Computed values

We ran DFT (PBEsol) on KNaMg2Si4O10F2 (C2/m) and found that its static ε_r is 7.

When Zn₂Si₂AsP₃ (No. 5) is calculated with r²SCAN+rVV10, the ΔH_f is -0.4 eV/atom.

When Bi₂Se₂S (No. 62) is calculated with AMSET without the carriers' screening of phonons (r²SCAN's bands fitted to HSE06's, with spin-orbit coupling), the electron mobility at 600 K (AMSET) is 14 cm²/Vs, the peak n-type thermoelectric power factor S²σ at 600 K from AMSET is 4.8 μW/(cm K²), the thermoelectric power from AMSET for 10¹⁹ electrons/cm³ at 600 K is -343 μV K⁻¹, the peak n-type ZT at 600 K with an assumed lattice thermal conductivity is 0.26, the AMSET electron mobility along the second-best axis at 600 K is 12 cm²/Vs and the polar optical phonon scattering rate of electrons in the pure crystal at 600 K is 210.5 per ps.

We ran r²SCAN+U on Cd₆MnO₈ (No. 225) and found that its D_calc is 7.16 g/cc and its energy relative to the most stable decomposition products is 18 meV atom⁻¹.

When PrGaTe₂ (No. 11) is calculated with DD-RSH-CAM (remark: 4f levels left out), the computed smallest vertical gap relative to the band gap E_g, both from DD-RSH-CAM is 0.10 eV.

We ran r2SCAN meta-GGA on the (103) surface plane of Ni₄BeZn₃ (No. 123) (no spin) and found that its E_vac − E_F is 4.7 eV.

When Rh₂CoAl (No. 225) is calculated with r2SCAN meta-GGA, the ΔH_f is -0.5 eV/atom.

We ran r²SCAN+rVV10, with independent particles on RbHg₂In₄ (No. 65) and found that its 193 nm k value of the film is 1.34, its 193 nm refractive index (RI) of the film is 0.31 and its thickness giving an optical density (OD) of 3 at a wavelength of 193 nm is 91 nm.

When CuTaO₃ (No. 167) is calculated with r2SCAN meta-GGA, the magnetic moment is 0.0 μB per atom.

When La₃GaO₆ (No. 36) is calculated with Boltzmann equation in r²SCAN, the off-diagonal fraction κ_OD/κ_L at 300 K (BTE, r2SCAN) is 11.48 %, the ratio of κ_L in the most conductive direction to that in the least conductive at 300 K (Boltzmann transport, r²SCAN) is 1.65, the κ_lat along the lowest-conductivity axis (T = 300 K, BTE, r²SCAN) is 2.54 W/(m·K), the mean relative phonon linewidth at 300 K (BTE, r2SCAN) is 2.58 % and the r2SCAN BTE lattice thermal conductivity at 300 K, averaged over x, y and z is 3.23 W/(m·K).

We ran r²SCAN+DMFT at 600 K with no U on the anions and a fixed double counting, paramagnetic, from the conductivity under 0.5 eV on MnFeAs (P-62m) and found that its plasma energy from the DMFT conductivity integrated up to 0.5 eV is 3.22 eV.

We ran r2SCAN meta-GGA on LaAgO₂ (No. 166) and found that its D_calc is 5.95 g/cc, its energy relative to the most stable decomposition products is 23 meV atom⁻¹ and its cohesive energy (E_coh) is 5.49 eV/atom.

We ran Boltzmann equation in r²SCAN+rVV10 on KInTe2 (I4/mcm) and found that its off-diagonal fraction κ_OD/κ_L at 300 K (BTE, r2SCAN) is 3.36 %, its ratio of κ_L in the most conductive direction to that in the least conductive at 300 K (Boltzmann transport, r²SCAN) is 2.82, its κ_lat along the lowest-conductivity axis (T = 300 K, BTE, r²SCAN) is 1.10 W/(m·K), its mean relative phonon linewidth at 300 K (BTE, r2SCAN) is 2.38 % and its r2SCAN BTE lattice thermal conductivity at 300 K, averaged over x, y and z is 1.76 W/(m·K).

We ran r2SCAN meta-GGA on MgCd₂Te₃ (No. 44) (temperature: 300) and found that its c-axis κ_lat at 300 K from first-principles Boltzmann transport (r²SCAN) is 4.92 W/(m·K).

We ran the bands' velocities (r²SCAN, with PBEsol's spin-orbit correction) on Zr₂PtSi₂ (No. 71) and found that its ω_p (r2SCAN + SOC correction, if any) is 4.10 eV.

We ran r2SCAN meta-GGA on the (105) surface of Ni5B3 (I4/mcm) (no spin) and found that its surface energy σ is 2.4 J/m2.

When monoclinic NbTe₂ (No. 12) is calculated with r2SCAN meta-GGA, the spin polarization P of the electric current (P < 0 for minority spin) is 0.00 %, the smallest principal value of the plasma frequency tensor is 1.22 eV, the plasma frequency maximized over polarization directions is 3.14 eV, the ρλ is 40.6 10⁻¹⁶ Ω m², the ρλ along the best axis is 20.5 10⁻¹⁶ Ω m² and the resistivity times electron mean free path along the axis where the product is largest is 101.9 10⁻¹⁶ Ω m².

We ran anisotropic Eliashberg theory in r²SCAN on TbCoGa₅ (No. 123) and found that its anisotropic Migdal–Eliashberg critical temperature T_c (r²SCAN, SOC-corrected where applicable) is 0.0 K.

When NdBiO₂Cl₂ (No. 99) is calculated with r²SCANh, of the electrons alone, at long wavelengths, the birefringence is 0.121 and the index of refraction is 2.154.

When SrCuGe₃ (No. 107) is calculated with r2SCAN meta-GGA, the ΔH_f is -0.3 eV/atom.

We ran r2SCAN meta-GGA on Li₂ZnNb₄O₁₂ (No. 1) and found that its D_calc is 4.94 g/cc, its energy relative to the most stable decomposition products is 34 meV atom⁻¹ and its cohesive energy (E_coh) is 6.09 eV/atom.

We ran r2SCAN meta-GGA on Y₂ThPd (No. 62) and found that its D_calc is 7.47 g/cc, its energy relative to the most stable decomposition products is 56 meV atom⁻¹, its cohesive energy (E_coh) is 4.99 eV/atom and its DOS(E_F) is 1.21 per eV per atom.

When La₂GeCl₂ (No. 164) (temperature: 900, bands: hse06, carriers: electrons, doping: 19) is calculated with AMSET without the carriers' screening of phonons (r²SCAN's bands fitted to HSE06's, with spin-orbit coupling), the thermoelectric power from AMSET for 10¹⁹ electrons/cm³ at 900 K is -417 μV K⁻¹, the peak n-type thermoelectric power factor S²σ at 900 K from AMSET is 16.0 μW/(cm K²), the (S²σ)_max along the best-performing axis (n-type, T = 900 K, AMSET) is 20.5 μW/(cm K²), the thermoelectric power factor (PF) anisotropy ratio, best/worst axis, with electron doping optimised for the best axis (AMSET, T = 900 K) is 3.2 and the peak n-type ZT at 900 K with an assumed lattice thermal conductivity is 0.85.

We ran r²SCAN, harmonic on ScHf₃N₄ (No. 221) (element: Sc) and found that its single-axis r.m.s. atomic displacement √⟨u²⟩ of Sc at T = 298 K (r2SCAN meta-GGA) is 0.054 Å.

When Sr₂Ge₃ (No. 63) is calculated with r2SCAN meta-GGA, the RMS Fermi velocity v_F,rms is 5.04 10⁵ m/s, the a-axis plasma frequency is 3.00 eV, the plasma frequency for light polarized along b is 1.95 eV and the ω_p (E ∥ c) is 4.44 eV.

When ordered SnTe₀.₈S₀.₂ (No. 160) is calculated with HSE06+D3, the ΔH_f is -0.3 eV/atom.

When Sc₄Ga₂O (No. 139) (temperature: 300) is calculated with Boltzmann equation in PET-OMat, on a structure that the potential relaxed and DFT didn't (remark: without scattering by electrons; metallic, and in good metals electrons carry most of the heat; the lattice part leaves out scattering by electrons, so may be too high), the κ_ph,b (300 K, MLIP + BTE) is 6.32 W/(m·K) and the κ_ph ∥ c (300 K, BTE, ML potential) is 1.87 W/(m·K).

When Li₈GeO₆ (No. 185) is calculated with r2SCAN meta-GGA, the lattice thermal conductivity along the a axis at 300 K from the Boltzmann transport equation with r2SCAN is 7.63 W/(m·K), the lattice contribution to the thermal conductivity along b at 300 K (Boltzmann transport, r2SCAN meta-GGA) is 7.63 W/(m·K), the c-axis κ_lat at 300 K from first-principles Boltzmann transport (r²SCAN) is 7.23 W/(m·K), the cutoff MFP giving half of the total lattice thermal conductivity at 300 K by the BTE with the r2SCAN meta-GGA is 36.7 nm, the κ_L (avg., isotopically pure, 300 K, r2SCAN-BTE) is 7.67 W/(m·K) and the Γ_4ph/Γ_total of heat-carrying phonons at 300 K (r2SCAN, BTE) is 5.0 %.

We ran r2SCAN meta-GGA on Ag₂GaBO₄ (No. 82) and found that its magnetic moment is 0.0 μB per atom.

When La₃In₅O₁₂ (No. 230) is calculated with HSE06 hybrid DFT, the V/N is 15 Å³/atom.

When Al₅Sb₃Te₃ (No. 8) is calculated with r2SCAN meta-GGA, the computed minimum direct band gap is 1.52 eV.

When the (001) surface of CaAg2GeSe4 (I222) is calculated with r²SCAN+rVV10, the surface energy σ is 0.3 J/m2.